DFT results

Q: What does r2SCAN+rVV10 give for lanthanum sulfobromide (#14)?
A: The mean electron mass is 1.30 electron masses.

Q: What does r2SCAN+rVV10 give for MgGeTe₂ (#166)?
A: The mean electron mass is 0.21 electron masses.

Q: What does r2SCAN+rVV10 give for SrLaCuTe₂S (#63)?
A: The mean electron mass is 0.56 electron masses.

Task: estimate the r2SCAN+rVV10 result for Cs₂KScAt₆ (#225).
Answer: mean electron mass 2.60 electron masses

Q: What does r2SCAN+rVV10 give for CsKPtH2 (R3m)?
A: The mean electron mass is 0.75 electron masses.

Q: What does r2SCAN+U+rVV10 give for Rb2MnFeCl6 (Immm)?
A: The mean electron mass is 3.50 electron masses.

Q: What does r2SCAN+rVV10 give for Cs₂CeSnS₄ (#10)?
A: The mean electron mass is 16.00 electron masses.

Task: estimate the r2SCAN result for FrRb₃Au₄ (#166).
Answer: mean electron mass 0.25 electron masses

Q: What does r2SCAN give for ErS₂ (#14)?
A: The mean electron mass is 0.37 electron masses.

Q: What does r2SCAN give for Cu₂ZnO₄ (#88)?
A: The mean electron mass is 5.10 electron masses.

Q: What does r2SCAN+U give for Sr₂CoMoO₆ (#12)?
A: The mean electron mass is 2.50 electron masses.

Task: estimate the r2SCAN result for AlNbO4 (Pbcn).
Answer: mean electron mass 1.30 electron masses

Task: estimate the r2SCAN result for CaCd₅O₆ (#12).
Answer: mean electron mass 0.21 electron masses

Q: What does r2SCAN+rVV10 give for In₂TeSe₂ (#12)?
A: The mean electron mass is 0.21 electron masses.

Task: estimate the r2SCAN+U result for Ti₈O₁₃ (#148).
Answer: mean electron mass 12.00 electron masses

Task: estimate the r2SCAN result for AgMg₂Nb₂O₈ (#2).
Answer: mean electron mass 24.00 electron masses